compound	symmetry	case	theory	remark	electron effective mass m* [m_0]	measured
BaSrAg2Te2F2	P4mm	-	mTASK	-	0.39	-
rhombohedral CaTl₂Se₂O₈	R-3m	with the lattice vectors of SrTl₂Se₂O₈	SOGGA	-	0.60	-
monoclinic WAlO₄	C2/m	+3% (100) biaxial strain, out-of-plane dimension fixed	r2SCAN-L	doubtful	2.34	-
anatase titanium dioxide	I4₁/amd	+3.38% shear, axes [001] and [100]	mBEEF	-	0.66	unstrained TiO2 (anatase, I41/amd): electron mass 1 m_e (approximate)
monoclinic C₂H₄N₂Se₂	P2₁/c	-	HSE06+D3	-	1.04	-
Nb2O5	C2/m	+2.25% shear strain between [100] and [010]	rSCAN	-	0.75	unstrained Nb2O5 (phase not stated): electron mass 3 m_e (density-of-states)
rhombohedral CeNF	R-3m	+3.6% shear, axes [1-100] and [0001]	DFT (PBEsol)	doubtful	6.37	-
monoclinic GaAlBP₃	Cm	-	DFT (PBEsol)	-	0.34	-
hexagonal WTe₂ (tungsten ditelluride)	P-6m2	(0001)-plane biaxial strain: -1%	r2SCAN meta-GGA	-	0.46	-
orthorhombic NiGaF₅	Immm	-	HLE17	doubtful	5.73	-
Rb2TaNbO6	Imm2	-	r2SCAN meta-GGA	-	0.56	-
half-Heusler TiPtGe	-	[110] axis strained by +1.5%, remaining dimensions unchanged	HSE06 hybrid DFT	doubtful	1.55	-
tetragonal Yb₄As₂O	I4/mmm	-	DFT (PBEsol)	-	0.16	-
rhombohedral Sc₅InGaN₇	R3m	-	r2SCAN meta-GGA	-	0.37	-
tetragonal Ba₂AgSbO₆	I4/m	+2.4% uniaxial strain parallel to [001]	revTPSS	doubtful	2.04	-
monoclinic C₂HgN₂Se₂	C2/m	-	rev-vdW-DF2	-	0.67	-
rhombohedral As₂S₂Se	R3m	with the lattice vectors of Sb₂S₂Se	rev-vdW-DF2	doubtful: the gap is so narrow that the bands may be inverted	0.18	-
M'-lutetium tantalate	P2/c	(010)-plane biaxial strain: -0.75%	SCAN	-	1.93	-
orthorhombic C₆H₂Br₂N₂O	P2₁2₁2₁	-	r2SCAN+D3(BJ)	-	4.24	-
Cs2TaOBr5	I4mm	on the lattice of Cs2TaOCl5	DFT (PBEsol)	doubtful	0.81	-
trigonal Ti₂N₂O	P-3m1	-	r2SCAN meta-GGA	-	0.68	-
tetragonal Cs₅AuO₂Te	P4/mmm	-0.75% uniaxial strain parallel to [001]	revTPSS	doubtful	0.60	-
LiNbO3-type magnesium titanate	-	(0001)-plane biaxial strain: -2%	HLE16	doubtful	2.20	-
anti-La2O3-type magnesium nitride	-	(11-20)-plane biaxial strain: +3%	optB88-vdW	-	0.15	-